Computed values

crystal & space group & theory & result \\
\hline
AlP3O9 & P-3c1 & r²SCAN+SOC & valence-band spin splitting 0.00 meV; valence-band spin-splitting coefficient α 0.00 eV Å; conduction-band spin splitting Δc 0.00 meV; conduction-band spin-splitting coefficient α 0.00 eV Å \\
RbK2AlSb2 & Ibam & r²SCAN+rVV10 & splitting of the top two valence bands 0.14 eV \\
Sc3Ru2Cu & Cmmm & r²SCAN & absolute value of eQV_zz/h at the copper nucleus 12.7 MHz; frequency of the uppermost Cu NQR line 6.37 MHz \\
Y3Zn4Al2 & C2/m & r²SCAN & width of the hyperbolic frequency range 0.00 eV; mean imaginary part of the interband dielectric function from 800 to 2500 nm 29 \\
AgCoO2 & P63/mmc & r²SCAN+U & bulk modulus B 188 GPa \\
ThCu5In & Pnma & r²SCAN & electron occupation of the 5s subshell per indium atom 1.2; band center ε_5s − EF of occupied In states -6.13 eV; electron occupation of the 5p subshell per indium atom 2.7; band center ε_5p − EF of occupied In states -2.79 eV \\
Sr2ZnAs2 & Ibam & r²SCAN+rVV10 & E_f -1.2 eV/atom \\
HfTi3Bi & C2/m & r²SCAN & electric field gradient Vzz at Hf 14.7 ×10²¹ V/m²; (Vxx − Vyy)/Vzz at the Hf site 0.13; absolute value of eQV_zz/h at the hafnium nucleus 1195 MHz; frequency of the uppermost Hf NQR line 256 MHz; electric field gradient Vzz at Bi 8.81 ×10²¹ V/m²; (Vxx − Vyy)/Vzz at the Bi site 0.81 \\
La2GaBi4 & P-4m2 & r²SCAN+rVV10 & electron occupation of the 6s subshell per bismuth atom 1.7; band center ε_6s − EF of occupied Bi states -10.95 eV; electron occupation of the 6p subshell per bismuth atom 3.3; band center ε_6p − EF of occupied Bi states -2.51 eV \\
Ni4Au2Si7 & C2/m & r²SCAN & electron occupation of the 3d subshell per nickel atom 8.9; band center ε_3d − EF of occupied Ni states -3.37 eV; electron occupation of the 5d subshell per gold atom 9.6; band center ε_5d − EF of occupied Au states -5.41 eV; electron occupation of the 3p subshell per silicon atom 2.9; band center ε_3p − EF of occupied Si states -4.85 eV \\
ScZn2 & Imma & r²SCAN & dNN(Zn–Zn) 2.48 Å; shortest Sc–Zn distance 2.91 Å \\
CuTaS3 & Pnma & r²SCAN shifted to the HSE06 gap & refractive index along the a axis at 589 nm 2.71; index of refraction for b-polarized light (589 nm) 3.21; index of refraction along c at a wavelength of 589 nm 3.29 \\
Rb2GdIrO6 & Fm-3m & r²SCAN & electronic density of states at the Fermi level N(EF) 0.53 per eV per atom \\
Na4Sm3BiSe8 & R-3m & r²SCAN+rVV10 & me* 0.66 m_0 \\
SrZnSn2 & P21/m & r²SCAN & unscreened intraband plasma energy 4.49 eV; minimum unscreened ħω_p over polarizations 2.54 eV; lowest volume plasmon energy Ep 12.01 eV; solar absorptance of an opaque sample 45 %; daylight transmittance of a 10 nm film 24 %; width of the hyperbolic frequency range 0.32 eV \\
Tb2Hf2O5S2 & I4/mmm & r²SCAN & E_f -3.4 eV/atom \\